Simulation summary

[GGA-PBEsol] Si(001)-(2×1) surface terminated with hydrogen except at the reaction site, band of the rock of GeH3 bonded to Ge (4 modes per cell) at the reacting site after the step Ge2H6(g) → GeH3* + GeH3* (at the two atoms of one dimer (bare Ge and bare Ge)), A_cell = 2.4 nm² (remark: not checked against measurements; the product may have lower forms; rough, from few k-points): integrated IR absorption intensity per cell, summed over both in-plane polarisations = 21 km/mol
[rev-vdW-DF2] amorphous SiO2 with 4.1 OH per nm², band of the N-C stretch of CH3 bonded to N (mixed with the C-C stretch of CH3 bonded to C; the lower in wavenumber of 2 such; 2 modes per cell) at the reacting site before the step O-H* + O-Hf(NEtMe)3* → (O)2Hf(NEtMe)2* + HNEtMe (earlier: Hf(NEtMe)4 binds at O-H and loses NEtMe as HNEtMe), 1.5 nm² cell (remark: not checked against measurements; one small patch, and a learned potential made the glass): out-of-plane IR intensity per cell = 33 km/mol